Calculated properties

Compound & Case & Method & Result \\
\hline
third transition state in the aqueous cleavage of the Si-O bond of Si(OH)2-O in the ring Si(OH)2O(SiH2O)2 (a cluster model of strained SiO2) by H3PO4 with H3O⁺ & 3 further explicit waters, etchant at 1 mol/L, its parts already together, associative path; at this point: Si-O breaks and 2 H transfers & ωB97M-V/SMD//B3LYP-D4 & Wiberg index of the scissile Si–O bond to the leaving group 0.43; IAO-derived charge of the silicon center 1.89 e; intrinsic atomic orbital (IAO) charge of the departing oxygen -0.90 e \\
third intermediate along the hydrolysis pathway of SiO2 in water, modeled as Si-O bond cleavage in the SiF3-OSiH3 cluster & 2 further explicit waters, in pure water, associative path; at this point: adduct & ωB97M-V/SMD//B3LYP-D4 & Wiberg index of the scissile Si–O bond to the leaving group 0.42; IAO-derived charge of the silicon center 2.03 e; intrinsic atomic orbital (IAO) charge of the departing oxygen -0.86 e \\
first transition state in the aqueous cleavage of the Si-O bond of Si(OH)3-OH by HF2⁻ & 2 further explicit waters, etchant at 1 mol/L, associative path; at this point: Si-F forms & ωB97M-V/SMD//B3LYP-D4 & Wiberg index of the scissile Si–O bond to the leaving group 0.73; IAO-derived charge of the silicon center 1.91 e; intrinsic atomic orbital (IAO) charge of the departing oxygen -0.92 e; Wiberg bond order of the Si–F bond being formed 0.23 \\
second intermediate in the aqueous cleavage of the Si-O bond of SiF3-OSi(OH)3 (a cluster model of SiO2) by water & 1 further explicit water, in pure water, associative path; at this point: adduct & ωB97M-V/SMD//B3LYP-D4 & Wiberg index of the scissile Si–O bond to the leaving group 0.66; IAO-derived charge of the silicon center 2.02 e; intrinsic atomic orbital (IAO) charge of the departing oxygen -1.03 e \\
third intermediate in the aqueous cleavage of the Si-O bond of Si(NH2)3-OSiH3 (a cluster model of silicon oxynitride) by HO2⁻ (keeping its O-O bond) & 3 further explicit waters, etchant at 1 mol/L, associative path; at this point: adduct & ωB97M-V/SMD//B3LYP-D4 & Wiberg index of the scissile Si–O bond to the leaving group 0.53; IAO-derived charge of the silicon center 1.71 e; intrinsic atomic orbital (IAO) charge of the departing oxygen -1.03 e \\
first intermediate in the aqueous cleavage of the Si-O bond of SiF3-OH by H2PO4⁻ & 3 further explicit waters, etchant at 1 mol/L, associative path; at this point: adduct & ωB97M-V/SMD//B3LYP-D4 & Wiberg index of the scissile Si–O bond to the leaving group 0.73; IAO-derived charge of the silicon center 2.00 e; intrinsic atomic orbital (IAO) charge of the departing oxygen -0.92 e \\
TS2 (Si–O hydrolysis by H2O, SiO2 model cluster Si(OH)2F-OSiH3, aqueous phase) & 2 further explicit waters, in pure water, associative path; at this point: H transfer & ωB97M-V/SMD//B3LYP-D4 & Wiberg index of the scissile Si–O bond to the leaving group 0.55; IAO-derived charge of the silicon center 1.92 e; intrinsic atomic orbital (IAO) charge of the departing oxygen -1.03 e \\
second intermediate in the aqueous cleavage of the Si-O bond of SiF3-OAl(OH)2(H2O) (a cluster model of a silicate of Al) by F⁻ & 3 further explicit waters, etchant at 1 mol/L, associative path; at this point: adduct & ωB97M-V/SMD//B3LYP-D4 & Wiberg index of the scissile Si–O bond to the leaving group 0.60; IAO-derived charge of the silicon center 2.07 e; intrinsic atomic orbital (IAO) charge of the departing oxygen -0.88 e \\